Computed values

1. SnPt2S6 [C2/m]: RS-DDH+SOC calculated electronic band gap 1.84 eV
2. rhombohedral Al4C3 [R-3m], -1% biaxial strain in the (10-10) plane: TASK calculated electronic band gap 1.90 eV [experiment: unstrained Al4C3 (R-3m): band gap = 3.0 eV (approximate value)]
3. TaNbW8Mo2 [P-1]: DFT-HSE06 calculated electronic band gap 0.00 eV
4. TaPt5 [C2/m], biaxial ε_∥ = +1.5%, (001) plane: DFT-PBEsol calculated electronic band gap 0.00 eV
5. CsPbBr3 [I4/mcm]: DFT-HSE06 calculated electronic band gap 2.49 eV
6. In5AlAs3Bi3 [P3m1], under uniaxial strain of -1% in the [11-20] direction: revPBE0 calculated electronic band gap 0.54 eV
7. VPd [Pmma]: HSE12 calculated electronic band gap 0.00 eV
8. Ba4SbSe2Br [I4/mmm]: optB88-vdW calculated electronic band gap 0.74 eV
9. Zr3NbSi4 [Pm]: AM05 calculated electronic band gap 0.00 eV
10. Mg2SSe [P-4m2], biaxial ε_∥ = +1.5%, (100) plane: M05 calculated electronic band gap 5.12 eV
11. PtS [P42/m], -4.5% axial strain along [110] at fixed cross-section: DFT (LDA) calculated electronic band gap 0.16 eV [experiment: unstrained PtS (P42/mmc): optical gap = 0.8 eV (300 K, direct)]
12. Hf2MnRh [P4/mmm], +1.6% axial strain along [110] at fixed cross-section: DFT-HSE06 calculated electronic band gap 0.00 eV
13. HfIr2In [P4/mmm]: vdW-DF2 calculated electronic band gap 0.00 eV
14. Rb4HCl2Br [P2/m], +1% uniaxial strain along [100]: evGW@r2SCAN calculated electronic band gap 6.94 eV
15. Hg4SSe2Te [Pmm2], at the lattice parameters of Cd4SSe2Te: TASK calculated electronic band gap 0.00 eV
16. Al5N4As [Imm2]: DFT-r2SCAN calculated electronic band gap 0.00 eV